Simulation summary

Formula	Symmetry	Case	Theory	Remark	Result
wurtzite MgTe	-	Bi atom occupying a Mg lattice site, 1-in-18 replacement	PBE	-	M_tot per cell 0.998 μB; largest local spin magnetic moment μ_spin 0.333 μB
2H-MoSe2	P63/mmc	neutral Mo-on-Se antisite, 24-atom cell	LDA	-	M_tot per cell 2 μB; largest local spin magnetic moment μ_spin 1.451 μB
GaAl3N2P2	Pm	Ge substituting for P (next to 2 Al and 2 Ga), 1 in 8	LDA	doubtful	M_tot per cell 0.326 μB; largest local spin magnetic moment μ_spin 0.107 μB
wurtzite ZnO	P63mc, no. 186	N atom occupying an O lattice site, 1-in-18 replacement	PBE	-	M_tot per cell 0.999 μB; largest local spin magnetic moment μ_spin 0.301 μB
SnTi2Ba3O9	Cmm2, no. 35	N atom occupying an O lattice site (next to 2 Sn), 11.1% N-doped	r²SCAN	-	M_tot per cell 1 μB; largest local spin magnetic moment μ_spin 0.581 μB
MoSeTe	P63mc, no. 186	P atom occupying a Te lattice site, 1-in-8 replacement	rev-vdW-DF2	doubtful: the moment doesn't fit the electron count, so bands are partly filled on this k-mesh	M_tot per cell 0.665 μB; largest local spin magnetic moment μ_spin 0.095 μB
Al2InN3	P3m1, no. 156	Pb atom occupying an Al lattice site (site 2 of 4), 25% Pb-doped	r²SCAN	-	M_tot per cell 0.975 μB; largest local spin magnetic moment μ_spin 0.373 μB
tetragonal TiBaO3	-	neutral Ti self-interstitial, -1% biaxial strain in the (001) plane, 40-atom supercell	PBEsol	doubtful	M_tot per cell 2.057 μB